{"formula": "Co", "sg": "Fm-3m", "case": "close-packed ledge of type A, with a fourfold microfacet, on (111)-oriented surfaces, obtained from the unreconstructed stepped (557) surface with single-layer steps and 12.0 Å terraces", "xc": "DFT-PBEsol", "lowering of the step energy by relaxation (per period) [meV]": 22, "number of missing neighbours per period (within 2.94 Å, beyond the terraces')": 2, "step period [Å]": 2.45, "step height [Å]": 2.00}